First-principles data

Within optB88-vdW//rev-vdW-DF2, the conversion of adsorbed CHCCCHCHO and adsorbed oxygen into adsorbed CHCCCHCO and adsorbed OH on Rh(100) (remark: not checked against measurements) is found to have an energy change of the surface reaction, each species adsorbed on its own of -0.38 eV.
Within r²SCAN with half a core hole, the mean spectrum of 8 random O atoms in In-Ga-Zn oxide (amorphous, 2:1:2 metal atomic ratio) (defect-free, quenched sample 7, 1 eV broadening, energy scale calibrated to ZnO's measured peak) (remark: such values missed their lab check; a learned potential made the glass) is found to have an O K-edge onset energy (σ = 0.25 Mb) of 531.72 eV, a center of gravity of the O K-edge absorption from 528 to 548 eV of 538.78 eV, an O K-edge XAS peak position (1st of 2 peaks) of 535.1 eV and an O K-edge NEXAFS peak energy (2nd peak out of 2) of 538.7 eV.
The F–Si complex (F_O–Si_Hf) in zircon-type HfSiO4 (charge +1) was studied in r²SCAN (remark: such values missed their lab check), where its initial-state O 1s core-level binding energy shift relative to the pristine crystal for an atom 3.7 Å from the defect center equals 0.56 eV and its initial-state EB(defective) − EB(pristine) for O 1s, averaged over 2 atoms 3.8 Å from the defect center equals 0.41 eV.
The Si–H complex (Si_As–H_i) in cubic BAs (charge 0, atom: Si with 1 H at 1.58 Å and 3 B at 1.98 to 2.00 Å, part of the defect) was studied in HSE06 ΔSCF on r²SCAN geometries (remark: such values missed their lab check; one k-point can split like atoms by about 0.3 eV; the frozen core may make Si's shifts 10 to 20% too large), where its Si 2p core-level binding energy shift relative to substitutional Si on the B site in charge state +1 equals -0.95 eV.
An O atom (bonded to 2 In and 2 Ga; 2.72 Å from the defect) at interstitial H (charge -1; as a hydroxyl; nearest metals Ga at 2.3 Å, Ga at 2.6 Å, In at 2.6 Å, Ga at 2.7 Å and In at 2.7 Å) in amorphous indium-gallium oxide (1:1 In:Ga) was studied in r²SCAN (remark: not checked against measurements; a learned potential made the glass; metals trap two of the electrons, and in HSE06 such forms are almost never as stable as charge +1; includes a lasting rearrangement of the glass; without the cell's charged background, about 0.2 eV higher per unit of positive charge; with the core hole its sign may differ), where its initial-state oxygen 1s core-electron binding energy minus its mean value in the film without defects equals 0.28 eV and its O 1s binding energy shift without final-state effects, relative to the same atom in the absence of the defect equals 0.08 eV.
gaseous NiF (name: nickel monofluoride) was studied in binary-encounter-Bethe (BEB) theory on G0W0 levels//ωB97X-D3(BJ) (remark: not checked against measurements), where its electron-impact total ionization cross section (TICS) at 70 eV equals 5.74 Å², its electron-impact total ionization cross section (TICS) at 100 eV equals 6.08 Å², its electron-impact total ionization cross section (TICS) at 200 eV equals 5.76 Å², its electron-impact total ionization cross section (TICS) at 500 eV equals 4.08 Å² and its electron-impact total ionization cross section (TICS) at 1000 eV equals 2.70 Å².
a shorted capacitor of polar (Pca21) Hf0.5Zr0.5O2 (001) between Mo(110) electrodes (8 cation planes thick, ordered alloy, bcc Mo strained to fit the film, abrupt single-domain model, polarization counted from cubic fluorite, with Zr in place of all the outermost cations at its top interface, polarized away from the top interface) was studied in TASK on r²SCAN+rVV10 geometries (remark: not checked against measurements), where its through-thickness electric field in the film (positive along P, negative against it) equals -1.8 MV/cm.
Within r²SCAN molecular dynamics, the recoil ejection of HfF from the surface of rearranged form of amorphous HfO2 with F, then modified (O replaced by 2 F: 3.3 per nm²) (kick along the outward normal to the group HfF as a whole, which has 6 Hf-F bonds to the surface and whose Hf lies 1.82 Å below the highest atom, 1.19 nm² cell at 0 K, one trajectory after a recoil of 15.9 eV, the departing fragment being the kicked atoms with any ligands that hung on them, less any that have broken away) (remark: may be off, as the trajectory didn't conserve energy well; a learned potential made the glass) is found to have a maximum restoring force on the departing fragment of 8.06 eV/Å and a Δz at F_max for the departing fragment of 1.34 angstrom.
Within harmonic transition-state theory on r²SCAN+rVV10//rev-vdW-DF2, the surface reaction SiH(CH3)3_ads → Si(CH3)3_ads + H_ads on Mo(110) with 2.9 × 10¹⁴ cm⁻² of preadsorbed (CH3)3CN (1.75 nm² cell) (remark: the same calculation in rev-vdW-DF2 missed its lab check on clean surfaces' barriers; the saddle is mainly another motion than the bond's breaking; may be too fast, as any rise to the separated fragments isn't counted) is found to have a log10(k1/s⁻¹), forward step, T = 200 °C of 7.0, a log10(k1/s⁻¹), forward step, T = 300 °C of 7.6 and a log10(k1/s⁻¹), forward step, T = 400 °C of 8.0.
Within rev-vdW-DF2, an ordered monolayer of the carboxylic acid C12H24O2 (R-COOH → RCOO* + H*, R = undecyl, H* on a surface anion) on bare rutile SnO2(110) (4.66 molecules per nm², 2 per cell) (remark: sensitive to the slab's thickness; not every molecule is bonded to the surface; protons moved, so the layer isn't quite the equation's product) is found to have a number of gauche torsions along the tails, Ng of 0 per cell, a ⟨N_bonds⟩ (molecule–surface) of 1 per molecule and an average O–Sn bond length (molecule–surface) of 2.17 angstrom.
Within DD-RSH-CAM, Bi substituting for S in ordered GeSe0.25S0.75 [#2] (an ordered alloy, on the 2i site with 3 Ge neighbours at a mean 2.43 Å) (remark: may be too deep; a charge may not be stable; this method missed its lab check on levels) is found to have a zero-phonon energy for electron capture at a centre of charge 0 of 1.03 eV, a lattice reorganization energy λ (e⁻ capture, initial q = 0) of 0.21 eV, an average vibrational quantum for electron capture by a centre of charge 0 of 19 meV, a Huang–Rhys factor (lower bound) for electron capture in the 0 charge state of 11.2, a classical barrier for nonradiative electron capture in the 0 charge state of 0.80 eV and an emission peak energy for radiative electron capture in charge state 0 of 0.82 eV.
Within PW6B95-D3(BJ)//ωB97X-D3(BJ), the gas-phase protolysis Ga(C2H5)3 + CH3SH → Ga(C2H5)2(CH3S) + C2H6 is found to have a ΔH_rxn at 298 K of -121.5 kJ/mol.
Within r²SCAN+rVV10, the etch step ClF3(g) → ClF (near the surface, with no covalent bond to it) + F (on 1 Ge) + F (on 1 Si) (ClF3 breaking its Cl-F bond) on bare Si0.5Ge0.5(100), with buckled dimers (p(2×2)) (1.22 nm² cell) (remark: a lower product lies off this path; one random arrangement of the alloy) is found to have a μ⊥(products adsorbed) − μ⊥(initial surface) per cell, positive toward the vacuum of -0.46 e Å.
a shorted metal/AlN/metal structure ((0001)-oriented wurtzite film, Ru(0001) electrodes) (8 cation planes thick, hcp Ru strained to fit the film, abrupt single-domain model, with 1/3 H added for each outermost cation at its top interface, polarized away from the top interface, at the interface that the polarization points toward) was studied in r²SCAN+rVV10 (remark: not checked against measurements), where its number of contacts per unit area between film Al and electrode Ru atoms equals 24.0 per nm², its smallest interatomic separation between film-side Al and electrode-side Ru equals 2.63 angstrom and its average Al(film)–Ru(electrode) contact distance equals 2.85 angstrom.
Within r²SCAN+rVV10, a 0°-aligned MgCl2-on-ZrS2 heterobilayer with AbC-BcA stacking order (sites lettered from the bottom, anions in capitals, strained to a common lattice) (remark: not checked against measurements) is found to have a relative stacking energy (AbC AbC taken as zero) of 7.24 meV per unit cell, a vertical distance between the nearest atomic planes of adjacent layers of 3.153 angstrom, a potential step ΔV (upper minus lower vacuum) of 57.9 mV, an interlayer shear mode frequency in the rigid-layer approximation of 16.7 cm⁻¹, a layer-breathing phonon frequency with the layers treated as rigid of 40.1 cm⁻¹ and a bottom-to-top interlayer electron transfer Δn of -1.53 ×10¹² cm⁻².
Within r²SCAN on HSE06 geometries, substitutional Fe in C [#227] (charge -1, spin 1/2, about C3v symmetry, nucleus: C with 4 C at 1.52 to 1.55 Å, 3.84 Å from the atom with the most spin, mean of 3 alike) (remark: in a test radical the isotropic part was over 25% off the all-electron value) is found to have an isotropic ¹³C hyperfine coupling constant of 27.3 MHz and an axial component b of the carbon-13 hyperfine tensor (A∥ = a + 2b) of 2.06 MHz.